Task: estimate the r²SCAN on r²SCAN+rVV10 geometries result for a freestanding (101)-oriented tetragonal HfO2 (P42/nmc) thin film with a thickness of 6 cation layers (hkl for a 3.6 × 3.6 × 5.2 Å cell, adsorbate-free, 2 Hf → Al substitution + 1 O vacancy per 45 Å² cell, Al in cation layer 1 from the surface) (remark: not checked against measurements; the doped film is only metastable).
Answer: ΔE_sol vs. corundum and monoclinic HfO2 0.410 eV per Al and change in vacuum-level discontinuity on dopant incorporation (surface near the dopants minus remote surface) 0.14 eV

Task: estimate the r²SCAN+rVV10 result for a Pca2_1 ZrO2 (100) slab in vacuum (6 cation layers) (polar axis c, 1×2 cell, bare, doped with 1 Al for Zr and 1 interstitial H per 51 Å² cell, dopants in the second cation layer) (remark: not checked against measurements; the doped film is only metastable).
Answer: solution energy (corundum and H2O consumed, monoclinic ZrO2 formed) 0.227 eV per Al and change in vacuum-level discontinuity on dopant incorporation (surface near the dopants minus remote surface) -0.31 eV